Calculated properties

Task: estimate the r2SCAN result for TiTe in Pnma.
Answer: resistivity times mean free path along worst axis 165 ×10⁻¹⁶ Ω m²

Q: What does r2SCAN give for Sr2Ir3PtAs4 in P-4m2?
A: The resistivity times mean free path along worst axis is 62.1 ×10⁻¹⁶ Ω m².

Task: estimate the r2SCAN result for FeIr2 in C2/m.
Answer: resistivity times mean free path along worst axis 15.2 ×10⁻¹⁶ Ω m²

Task: estimate the r2SCAN result for SrYGa in Cmcm.
Answer: resistivity times mean free path along worst axis 457 ×10⁻¹⁶ Ω m²

Q: What does r2SCAN give for Sr2Ir3CuSb4 in P-4m2?
A: The resistivity times mean free path along worst axis is 40.0 ×10⁻¹⁶ Ω m².

Task: estimate the r2SCAN result for Ba2RhIn in Amm2.
Answer: resistivity times mean free path along worst axis 66.1 ×10⁻¹⁶ Ω m²

Task: estimate the r2SCAN result for Au6GaBi in P4/mmm.
Answer: resistivity times mean free path along worst axis 17.4 ×10⁻¹⁶ Ω m²

Task: estimate the r2SCAN result for Nb4VSi3 in I4/mcm.
Answer: resistivity times mean free path along worst axis 26.5 ×10⁻¹⁶ Ω m²

Q: What does r2SCAN give for NiAuSe4 in P2/m?
A: The resistivity times mean free path along worst axis is 68.8 ×10⁻¹⁶ Ω m² and the spin polarisation of current is 95 %.

Q: What does r2SCAN give for Ti6FeNi in I4/mmm?
A: The resistivity times mean free path along worst axis is 25.3 ×10⁻¹⁶ Ω m².

Q: What does r2SCAN give for Ti3Ta in Imm2?
A: The resistivity times mean free path along worst axis is 16.6 ×10⁻¹⁶ Ω m².

Q: What does r2SCAN give for YZr2Cu9 in R-3m?
A: The resistivity times mean free path along worst axis is 21.1 ×10⁻¹⁶ Ω m².